Calculated properties

Formula	Symmetry	Case	Functional	Remark	Result
D019 Fe3Ga(10-10) surface	P63/mmc	13.2 Å thin film	MACE-MPA-0 (machine-learned potential)	-	surface formation energy 1.6 J/m2
UMoC2	Pnma	(001) surface, 11.0 Å film	SCAN+rVV10	doubtful: it includes the strain energy of another functional's geometry	surface formation energy 3.4 J/m2
monoclinic Ag2Co2TeO6	C2/m	-	DFT (r2SCAN)	-	calculated band gap 0.4 eV
cubic AgAt (silver astatide)	F-43m	-	HLE17	-	calculated smallest direct gap 1.912 eV